GGA-PBE predicts that the zirconium titanium oxide ZrTiO4 in P21/m (at 15 GPa) (remark: doubtful) has a hole mass (harmonic mean over directions) of 1.177 m_e.